Calculated properties

formula; case; theory; remark; energy of the transition state relative to the gas-phase reactant [eV]
the reaction Ru(EtCp)(dmpd)* → Ru(EtCp)* + dmpd* on Ru(0001) precovered with 1.3 dmpd per nm²; 1.59 nm² cell, dmpd: 2,4-dimethylpentadienyl; RPBE//rev-vdW-DF2; "any barrier to entering the layer is left out; only an estimate, as no saddle converged"; 3.06
dissociation step *HCOOH → *HCO + *OH on F/Mo(110) with 10.7 F atoms per nm² already on the surface; 1.12 nm² cell; RPBE//rev-vdW-DF2; "the layer has a lower arrangement that the search missed; the barrier may be too high, as the path starts above the reactants' lowest state; the layer rearranges into a higher form than its reference, and a lower one may exist; any barrier to entering the layer is left out"; 0.29